DFT results

We ran r²SCAN on an O atom (bonded to 3 In and 1 Ga; 2.88 Å from the defect) at interstitial H (charge -1; as a hydroxyl; nearest metals Ga at 2.5 Å, In at 2.6 Å, In at 2.9 Å, Ga at 2.9 Å and In at 3.0 Å) in amorphous InGaZnO4 of low density (5.24 g/cm³) (remark: not checked against measurements; a learned potential made the glass; metals trap two of the electrons, and in HSE06 such forms are almost never as stable as charge +1; includes a lasting rearrangement of the glass; without the cell's charged background, about 0.2 eV higher per unit of positive charge; with the core hole its sign may differ) and found that its initial-state O 1s core-level shift (CLS) from the mean O binding energy in the defect-free film is 0.43 eV and its defect-induced initial-state shift in the O 1s binding energy of the same atom is 0.31 eV.